Calculated properties

an uncharged 180° domain wall in an NbOI2-type monolayer of NbOBr2, at +4% strain along the metal-oxygen chain axis with the other axis held, started between two pairs of chains, two walls per 2 cells by DFT (LDA) (remark: not checked against measurements; the wall may be at a saddle, and functionals differ widely) -> wall energy (negative if stripes are preferred) 0.86 meV/Å, peak polar displacement between the walls as a share of the uniform layer's 0.99